When SiH3N(CH3)2 on the Si-terminated RhSi(011) surface (MnP type, axes b < a < c) with a precoverage of 10.1 F per nm² (supercell area of 1.58 nm²) is calculated with r²SCAN+rVV10//rev-vdW-DF2 (remark: the same calculation in rev-vdW-DF2 missed its lab check on clean surfaces; the surface itself rearranges; the layer rearranges into a lower form than its reference; it may split as it lands; the layer has a lower arrangement that the search missed; may include a further rebuilding of the surface), the E_ad (negative = bound) is -1.02 eV.

We ran rev-vdW-DF2 on SiH3CH3 on PF3-covered, Si-terminated CoSi2(111) (PF3 coverage 1.8 nm⁻²) (supercell area of 1.12 nm²) (remark: this method missed its lab check on clean surfaces) and found that its E_ad (negative = bound) is -0.33 eV and its weakening of adsorption relative to the clean surface (positive if weaker) is -0.06 eV.

We ran optB88-vdW//rev-vdW-DF2 on cyclo[CH2CH2CH2CH2CH2] adsorbed on Al/Cu-terminated θ-CuAl2(101) (remark: the same calculation in rev-vdW-DF2 missed its lab check) and found that its E_ad (negative = bound) is -0.47 eV and its ΔE_f [CH4(g)/H2(g) reference] is 3.01 eV.

We ran optB88-vdW//rev-vdW-DF2 on N2(ad) on a Rh(111) slab preloaded with 1.9 acac ligands per nm² (1.57 nm² cell, acac: acetylacetonate) (remark: the same calculation in rev-vdW-DF2 missed its lab check on clean surfaces) and found that its E_ad (negative = bound) is -0.71 eV.

We ran HSE06-D3//r²SCAN+rVV10 on Ta(NtBu)(NEt2)3 adsorbed on bare β-Ga2O3(010) (adsorbed as the whole molecule, 0.49 per square nanometre) (remark: not checked against measurements; the surface is metastable, as it has a lower form) and found that its energy of adsorption, negative when adsorption is favorable is -4.03 eV.

We ran optB88-vdW//rev-vdW-DF2 on Si2Cl6 adsorbed on Si-terminated PtSi(011) (axes b < a < c) precovered with 3.8 PF3 per nm² (supercell area of 1.58 nm²) (remark: the same calculation in rev-vdW-DF2 missed its lab check on clean surfaces; the layer has a lower arrangement that the search missed) and found that its E_ad (negative = bound) is -0.71 eV and its weakening of adsorption relative to the clean surface (positive if weaker) is -0.04 eV.

When Ni(CH2CHCH2)2 adsorbed on the mixed aluminum/nickel-terminated (110) face of NiAl already covered with 2.1 CH2CHCH2 species per square nanometer (supercell area of 0.94 nm²) is calculated with rev-vdW-DF2 (remark: this method missed its lab check on clean surfaces), the E_ad (negative = bound) is -0.79 eV and the weakening of adsorption relative to the clean surface (positive if weaker) is 0.17 eV.

When adsorbed CH3OH on the iridium (111) surface already bearing 1.9 methylcyclopentadienyl groups per square nanometer (supercell area of 1.61 nm²) is calculated with RPBE//rev-vdW-DF2 (remark: the same calculation in rev-vdW-DF2 missed its lab check on clean surfaces), the E_ad (negative = bound) is -0.02 eV.

When Si(OEt)4 adsorbed on fluorinated bixbyite In2O3(111), with 3.4 bridging F per nm² (adsorbed as the whole molecule, 0.56 per square nanometre) is calculated with r²SCAN+rVV10 (remark: not checked against measurements; a bond of the surface opens), the energy of adsorption, negative when adsorption is favorable is -2.28 eV.

When tBuNH2 adsorbed on Si(111), with one H on each top Si atom (adsorbed as the whole molecule, 0.87 per square nanometre) is calculated with HSE06-D3//r²SCAN+rVV10 (remark: not checked against measurements), the energy of adsorption, negative when adsorption is favorable is -0.31 eV.

We ran RPBE//rev-vdW-DF2 on CH3 on Co/Si-terminated CoSi(100) with 3.2 Me-amd nm⁻² preadsorbed (1.56 nm² cell, Me-amd: N,N'-dimethylacetamidinate) (remark: the same calculation in rev-vdW-DF2 missed its lab check on clean surfaces; the layer has a lower arrangement that the search missed) and found that its E_ad (negative = bound) is -1.20 eV.

When SiMe3(NMe2) adsorbed on GaAs(110), with one OH on each top Ga and one H on each top As (adsorbed as the whole molecule, 0.74 per square nanometre) is calculated with HSE06-D3//r²SCAN+rVV10 (remark: not checked against measurements; the surface is metastable, as it has a lower form; at best metastable, as a reacted form is lower in r2SCAN+rVV10), the energy of adsorption, negative when adsorption is favorable is -0.79 eV.